Computed values

Q: What does PBEsol on HSE06 geometries give for a complex of a substitutional tin dopant and a nickel interstitial defect (Sn_Si–Ni_i) in Si (elemental silicon) (charge +1, spin 1/2, about Cs symmetry, nucleus: Ni with 5 Si at 2.26 to 2.38 Å and 1 Sn at 2.52 Å, part of the defect and with the most spin) (remark: transition-metal guests' couplings missed their lab check; sensitive to the k-mesh; the orbital term is left out, and may be large)?
A: The b(⁶¹Ni) (A∥ = a_iso + 2b) is 8.64 MHz.